## Pd2InCu3 (P4/mmm)
r2SCAN results
resistivity times mean free path, ρλ (along c): 14.19 10⁻¹⁶ Ω m²

## GaAu7 (Fm-3m)
PBEsol results
density of states within about 0.2 eV of the Fermi level: 0.336 states/eV per atom